{"formula": "Ru4IrNi2", "sg": "#156", "xc": "LDA (VWN)", "density of states within about 0.4 eV of the Fermi energy [states/eV per atom]": 1.139}
{"formula": "CaTaN2", "sg": "R-3m", "xc": "HSE03+SOC", "density of states within about 0.2 eV of the Fermi energy [states/eV per atom]": 0.282, "mean Fermi speed [10⁵ m/s]": 6.641}
{"formula": "BaAu2", "sg": "#141", "case": "(110) surface plane, slab thickness = 7.8 Å", "xc": "DFT-r2SCAN", "average nearest-neighbour interatomic distance [Å]": 2.940, "film thickness measured between the outermost atomic centers [Å]": 6.026, "min. internuclear distance [Å]": 2.727}
{"formula": "MgFe6Ge6", "sg": "#191", "case": "(10-11) surface plane, slab thickness = 11.3 Å", "xc": "DFT-r2SCAN", "remark": "doubtful", "surface energy per unit area [J m⁻²]": 1.32}
{"formula": "AgGa2S3I", "sg": "P1", "case": "neutral S vacancy (next to 3 Ga), 35-atom cell", "xc": "evGW0@r2SCAN", "computed widest band gap in the vicinity of the Fermi level [eV]": 2.051, "computed energy gap between occupied and unoccupied states [eV]": 2.051}
{"formula": "NbMo2", "sg": "#139", "case": "(001) surface plane, slab thickness = 14.3 Å", "xc": "PET-OMat-S (machine-learned potential)", "surface energy per unit area [J m⁻²]": 3.50}
{"formula": "Cr2GaN", "sg": "#160", "case": "(11-20) surface plane, slab thickness = 5.7 Å", "xc": "DFT-PBEsol", "remark": "doubtful: differences from other cells or methods may come from unequal k-meshes, smearings or other settings", "highest spin moment of any atom [μ_B]": 1.968}
{"formula": "Ti8Al3", "sg": "#12", "case": "point defect Zn_Al (next to 12 Ti), substitution level 1/9", "xc": "SevenNet-l3i5 (machine-learned potential)", "energy of substitution [eV]": 0.48}
{"formula": "CaTiF5", "sg": "#15", "xc": "DFT-PBEsol", "highest spin moment of any atom [μ_B]": 0.730}
{"formula": "CoSn4", "sg": "#125", "case": "(101) surface plane, slab thickness = 8.3 Å", "xc": "DFT-r2SCAN", "surface energy per unit area [J m⁻²]": 0.59}
{"formula": "Y2RuCo", "sg": "P4/mmm", "case": "Rh substituting for Co, 1 in 8", "xc": "DFT-r2SCAN", "degree of spin polarisation around EF [%]": -27.43}
{"formula": "FeNi2", "sg": "#63", "xc": "DFT-HSE06", "remark": "doubtful: it includes the strain energy of another functional's geometry", "formation enthalpy [eV per atom]": -0.20}
{"formula": "WCo5", "sg": "#189", "case": "vanadium-for-tungsten substitution, substitution level 1/6", "xc": "DFT-PBEsol", "remark": "doubtful", "density of states within about 0.4 eV of the Fermi energy [states/eV per atom]": 1.183, "degree of spin polarisation around EF [%]": -16.39, "total spin moment ms of the cell [μ_B]": 22.13, "highest spin moment of any atom [μ_B]": 0.931}
{"formula": "ordered Pb2SnS2.5Se0.5", "sg": "#6", "case": "point defect P_S (site 1 of 5), substitution level 1/20", "xc": "rVV10", "remark": "doubtful", "energy of substitution [eV]": 1.69}
{"formula": "Hf4NiSn", "sg": "#124", "case": "(101) surface plane, slab thickness = 4.2 Å", "xc": "DFT-r2SCAN", "surface energy per unit area [J m⁻²]": 1.70}
{"formula": "BaMg2PtAu", "sg": "#107", "case": "point defect C_i^0, simulation box of 25 atoms", "xc": "DFT (LDA)", "density of states within about 0.4 eV of the Fermi energy [states/eV per atom]": 0.405}
{"formula": "Ru4Ir", "sg": "#166", "case": "(10-11) surface plane, slab thickness = 4.6 Å", "xc": "r2SCAN+SOC", "density of states within about 0.2 eV of the Fermi energy [states/eV per atom]": 1.188}
{"formula": "V2PdCu", "sg": "#123", "case": "point defect Zn_Cu, substitution level 1/8", "xc": "DFT-HSE06", "density of states within about 0.4 eV of the Fermi energy [states/eV per atom]": 0.627}
{"formula": "LaAgSb", "sg": "#194", "case": "point defect Ge_Sb, substitution level 1/12", "xc": "DFT-HSE06", "computed energy gap between occupied and unoccupied states [eV]": 0.000}
{"formula": "ScPd7Ge2", "case": "(100)-cut slab, film thickness ~8 Å, plane indexed on the ordered lattice, Cu replacing the outermost Pd atoms", "xc": "DFT-HSE06", "remark": "doubtful: the cells may differ in a second way, such as a distortion that only some of them made, so their differences needn't come from the stated change", "density of states within about 0.2 eV of the Fermi energy [states/eV per atom]": 0.315}
{"formula": "Cs2GeF2Cl4", "sg": "#139", "case": "(100) surface plane, slab thickness = 14.0 Å", "xc": "optPBE-vdW", "CBM depth below vacuum [eV]": 3.75}
{"formula": "Nb4W3Mo4", "case": "(110) film, about 9 Å thick (on the ordered crystal's own axes), with Cr for the outermost W", "xc": "HSEsol", "density of states within about 0.2 eV of the Fermi energy [states/eV per atom]": 0.590}
{"formula": "titanium trialuminide (TiAl3)", "sg": "#12", "xc": "MS-B86bl", "density of states within about 0.4 eV of the Fermi energy [states/eV per atom]": 0.509}
{"formula": "ordered Sn0.5Si0.5N", "sg": "#46", "xc": "evGW0@r2SCAN", "computed electronic band gap [eV]": 1.28}